Simulation summary

Crystal & Space group & Method & Volume [A^3/atom] \\
\hline
NiPt2CoFe4 & Amm2, No. 38 & PBEsol & 12.1 \\